Computed values

Compound; Case; Theory; Remark; Mg 2p3/2 core-level binding energy relative to E_F (calibrated against one experimental peak) [eV]
uncovered (0001) face of cobalt; Mg atom (bonded to 3 C, and to 3 Co of the surface) of intact adsorbed MgCp2, coverage 1.19 per nm²; RPBE ΔSCF on r²SCAN+rVV10 geometries; "its lab check passed, but had no case like this; partly dissociated, with a bond stretched by over 18%; its calibration, in a metal, may not carry over; at best metastable, as a reacted form is lower"; 50.06